Simulation summary

## Li2LaIn (Fm-3m)
DFT-PBE results
formation energy: -0.33 eV per atom